Computed values

At the r2SCAN level, an ordered alloy formed by replacing 1 out of every 16 Mo atoms with Ti in Mo (Im-3m) (neutral Mo15Ti cell of symmetry Pm-3m, in tension along [100], other stresses relaxed) shows a σ_true at 15% tensile strain of 31.4 GPa and a σ_true at 17.5% tensile strain of 30.7 GPa.